Computed values

Formula & Space group & Method & Density [g/cm³] & Energy above competing phases [meV/atom] & Cohesive energy [eV/atom] \\
\hline
ZnInGaSe4 & I-4 & r2SCAN+rVV10 & 5.33 & 2 & 3.34 \\
orthorhombic RbMgAlF$_6$ & Imma & r2SCAN+rVV10 & 3.42 & -13 & 5.07 \\